orthorhombic CsGaP in Immm, #71 was studied in HSE06 (remark: doubtful: it includes the strain energy of another functional's geometry), where its formation energy equals -0.4 eV per atom.

Within HSE06, monoclinic LaBiO4 in C2/c, #15 is found to have a formation energy of -2.0 eV per atom.

monoclinic Ge3S2Se in P2_1/m, #11 was studied in LDA (remark: doubtful: it relaxed to a cell whose proportions differ from the given one's by over 8%), where its formation energy equals -0.3 eV per atom.

BaCu2Se2 in Pnma was studied in PET-OMat-S (machine-learned potential), where its formation energy equals -0.9 eV per atom.

RuNi5Cu2 in Immm was studied in vdW-DF2 (remark: doubtful: it includes the strain energy of another functional's geometry), where its formation energy equals 0.1 eV per atom.

Within optB88-vdW, cubic SrYPb6 in Fm-3m, #225 is found to have a formation energy of -0.4 eV per atom.

Ti2MoCo3Si3 in Amm2 was studied in PBEsol, where its formation energy equals -0.8 eV per atom.

A sheet of W2Se3Te in P2/m (1 layer) was studied in rVV10, where its formation energy equals -0.2 eV per atom.

Within r²SCAN+D3(BJ), monoclinic Hg4TeSO8 in P2, #3 is found to have a formation energy of -0.9 eV per atom.

A sheet of HfTiVSe6 in Cm (1 layer) was studied in HSE06+D3(BJ) (remark: doubtful: it includes the strain energy of another functional's geometry), where its formation energy equals -1.0 eV per atom.

Within r2SCAN, trigonal BaSr2RuSb2O6 in P3m1, #156 is found to have a formation energy of -1.9 eV per atom.

triclinic Y8TeSeS8 in P-1, #2 was studied in PBEsol, where its formation energy equals -2.0 eV per atom.